oxygen vacancy in amorphous In–Zn–O (In:Zn = 1:5), site-averaged (4 sites), O site coordinated by 1 In + 3 Zn, EF = E_CBM, reference ½O₂ / HSE06 (remark: a learned potential made the glass; not checked against measurements) / formation energy of the defect in the +2 charge state: 2.82 eV
Al(Me-amd)I adsorbed on Al/Ir-terminated IrAl(110), Me-amd: N,N'-dimethylacetamidinate / rev-vdW-DF2 (remark: this method missed its lab check; some starts fell apart, so it may be short-lived) / ΔE_form, energy zero set by solid Al and CH₄, NH₃, HI and H₂ gases: -0.23 eV